DFT results

With r2SCAN + transition-state theory with r2SCAN vibrations, we obtain for Rh2Si [Pnma, no. 62] (stoichiometric composition) (remark: this method missed its lab check on diffusion in compounds; a lower path may exist) a -d ln D/d(1/kBT) at 300 °C, D being the net-transport (not tracer) diffusivity of Si along a of 4.08 eV, a base-10 logarithm of the net-transport diffusion coefficient of silicon along [100], as distinct from its tracer value, in cm²/s at 100 °C of -54.9, a base-10 logarithm of the net-transport diffusion coefficient of silicon along [100], as distinct from its tracer value, in cm²/s at 300 °C of -35.7, a base-10 logarithm of the net-transport diffusion coefficient of silicon along [100], as distinct from its tracer value, in cm²/s at 400 °C of -30.4, a pre-exponential factor of the net-transport (not tracer) diffusion coefficient of Si along a of 1 cm²/s and an activation volume for net-transport (non-tracer) diffusion of Si along the a axis of 1.28 atomic volumes.

Calculations on iodoethane adsorbed on a-Si3N4 surface bearing 4.3 NH2 groups and 4.3 NH groups per nm² (supercell area of 1.16 nm²) with r2SCAN+rVV10 (remark: not checked against measurements; one patch of a glass that a learned potential made; the slab has a lower form) yield a molecular ΔE_ads (negative for binding) of -0.60 eV.

Calculations on the reaction [C2H5O]* + MoCl5 → Cl* + [C2H5O]MoCl4 at a full inhibitor layer of ethanol (bound by EtOH → C2H5O* + ½ H2; 6.7 per nm²), less one molecule per cell, on clean TiN(100) (1.78 nm² surface unit cell, gas-phase pressure of 10 Pa) with transition-state theory on r2SCAN+rVV10 (remark: not checked against measurements; no saddle was found; the products lie above the transition state; with estimated vibrations) yield a log10 of the probability of reaction per gas-surface collision at 400 °C of 0.0.

Calculations on gaseous Ca(OH)2 with PBE0-D3(BJ) yield a dipole moment μ of 0.05 D, an energy of the highest occupied molecular orbital of -7.20 eV, a calculated ε_LUMO − ε_HOMO of 6.04 eV, a zero-point energy (ZPE) of 65.2 kJ mol⁻¹, a standard molar entropy at 298 K of 284 J/(mol K) and a harmonic wavenumber of the strongest infrared band of 414 1/cm.

With r2SCAN+rVV10, we obtain for CF4 on clean GaN(10-10) (associative (non-dissociative) adsorption at 1.01 nm⁻²) a deformation energy of the surface of 0.00 eV, an energy cost of distorting the adsorbate from its free geometry to its adsorbed geometry of 0.01 eV, an interaction energy between the distorted adsorbate and distorted surface of -0.33 eV, an E_ads,nl (nonlocal dispersion part of the adsorption energy) of -0.18 eV, a ΔZPE_ads of 0.01 eV and a largest harmonic wavenumber of the adsorbed species of 1271 1/cm.

Calculations on the gas-phase dissociative ionization e⁻ + Te(SiMe3)Cl → TeCl + SiMe3⁺ + 2 e⁻ with CCSD(T)//ωB97X-D3(BJ) (remark: not checked against measurements) yield a thermodynamic threshold (T = 0 K) of 9.10 eV.

With r2SCAN on r2SCAN+rVV10 geometries, we obtain for a surface Si atom (bonded to 4 Si; 3.3 Å below the surface's top heavy atom; one of 8 alike) of Si(100)-(2×1), with one Br on each dimer atom an initial-state Bader charge of Si (no core hole) of 0.05 e and a Si Bader charge (core-hole state, incl. hole charge) of -1.48 e.

Calculations on the reaction Al(hfac)* + 2 F* → Al vacancy + AlF2(hfac)(g) at a top Al atom (originally bonded to 5 F) on five-coordinate site of α-AlF3(01-12) (cell area 1.92 nm²) with ωB97M-V//r2SCAN+rVV10 (remark: not checked against measurements) yield a desorption energy (E_des) of the etch product of 5.74 eV.